cadmium germanium nitride (space group No. 33) by HSE06 -> calculated least direct gap 2.31 eV
perovskite potassium magnesium hydride by HSE06 -> calculated least direct gap 5.92 eV
potassium sodium sulfide K<sub>5</sub>NaS<sub>3</sub> (space group No. 156) by HSEsol -> calculated least direct gap 3.31 eV, density 1.85 g/cm³, energy above competing phases 33 meV/atom
sodium gold fluoride NaAuF<sub>6</sub> (space group No. 148) by HSE06 -> calculated least direct gap 4.68 eV, density 4.31 g/cm³
Ge<sub>2</sub>Li<sub>2</sub>Se<sub>5</sub> (space group No. 5) by HSE06 -> calculated least direct gap 2.51 eV
sodium niobium selenide NaNbSe<sub>2</sub> (space group No. 187) by r²SCAN+rVV10 -> calculated least direct gap 1.34 eV
calcium platinum oxide CaPtO<sub>3</sub> (space group No. 148) by HSE06 -> calculated least direct gap 3.48 eV
cubic AgCs$_2$AsI$_6$ (space group Fm$\bar{3}$m) by HSE06 -> calculated least direct gap 1.77 eV
cesium technetium bromide CsTcBr<sub>3</sub> (space group No. 221) by HSE06 -> calculated least direct gap 2.80 eV
Ba2HfS4 (space group I4/mmm) by r²SCANh -> calculated least direct gap 1.87 eV, density 5.00 g/cm³, energy above competing phases -2 meV/atom
AlRuO4 (space group I41md) by r²SCAN+rVV10 -> calculated least direct gap 0.11 eV
barium zinc fluoride (space group No. 88) by HSE06 -> calculated least direct gap 7.47 eV, density 4.56 g/cm³, energy above competing phases 11 meV/atom